DFT results

[PET-OMat-S (machine-learned potential)] (101) tetragonal As1 S1 Th1 surface (P4/nmm), 10.7 Å thick: surface energy per unit area = 0.8 J m-2
[GGA-PBEsol] NdZnAsO (P4/nmm), (100) surface, 4.0 Å film: surface energy per unit area = 0.8 J m-2
[GGA-PBEsol] (110) tetragonal Ba2 Mg1 Sr1 surface (P4mm), 6.0 Å thick: surface energy per unit area = 0.4 J m-2
[MS-PBEl] (010) monoclinic Cs2 F4 O2 Te1 surface (C2/m), 12.5 Å thick (remark: doubtful: it includes the strain energy of another functional's geometry): surface energy per unit area = 0.2 J m-2
[GGA-PBEsol] CaCo2Si2 (I4/mmm), (100) surface, 7.7 Å film: surface energy per unit area = 2.0 J m-2
[GGA-PBEsol] (100) monoclinic Au2 Cu4 Pt3 surface (C2/m), 16.0 Å thick: surface energy per unit area = 1.9 J m-2
[LDA] (010) orthorhombic Bi1 Cs1 Rb1 Tl1 surface (Imm2), 15.7 Å thick (remark: doubtful: it includes the strain energy of another functional's geometry): surface energy per unit area = 0.3 J m-2
[GGA-PBEsol] (10-11) hcp aluminum surface, 19.6 Å thick: surface energy per unit area = 1.0 J m-2 [measured: Al (fcc, Fm-3m): mean surface energy = 1.1 J/m²]
[vdW-DF-C09] (11-20) trigonal Al2 H2 Sr1 surface (P-3m1), 9.0 Å thick (remark: doubtful: it includes the strain energy of another functional's geometry): surface energy per unit area = 1.3 J m-2
[HSE12s] (001) orthorhombic Ga2 Ir1 Zr1 surface (Cmcm), 12.8 Å thick (remark: doubtful: it includes the strain energy of another functional's geometry): surface energy per unit area = 1.8 J m-2
[optB88-vdW] MgAgInSe3 (Cm), (010) surface, 6.4 Å film (remark: doubtful: it includes the strain energy of another functional's geometry): surface energy per unit area = 0.5 J m-2
[PET-OMAD-S (machine-learned potential)] (010) orthorhombic Ge2 Mo1 Pt2 Si1 surface (Pmc2₁), 9.3 Å thick: surface energy per unit area = 2.6 J m-2